crystal	functional	nearest surface Hf distance from adsorbate Si [Å]	nearest surface Hf distance from adsorbate H [Å]	d_max(Si-H) within the adsorbate [Å]	intra-adsorbate Si–Si bond length [Å]
Si2H6/HfSi(210) adsorption system (Si-terminated surface, crystal axes chosen so that b < c < a)	rev-vdW-DF2	2.76	1.97	1.65	2.38